[DFT (PBE)] Ba4Se3O [Pm-3m]: mean atomic volume = 33.9 Å³ per atom
[DFT (PBEsol)] D022 TiAl3 [I4/mmm], +0.8% [001] uniaxial strain: mean atomic volume = 15.7 Å³ per atom
[PBE0] rock salt PbSe, -1.5% (111) biaxial strain: calculated direct band gap = 1.277 eV; vs experiment: unstrained PbSe (rocksalt, Fm-3m): smallest direct gap = 0.29 eV (300 K)
[r2SCAN meta-GGA] Li [Fm-3m], +2.4% (110) biaxial strain: intrinsic resistivity at 300 K = 8.5 μΩ·cm; vs experiment: unstrained Li (bcc, Im-3m): resistivity = 8.55 μΩ cm (273 K)